PBEsol gives La2PuB6C3 (R-3m) (remark: not the ground state; doubtful) an alloy formation enthalpy from the R-3m parent compounds PuB2C and LaB2C of 58.52 meV per atom.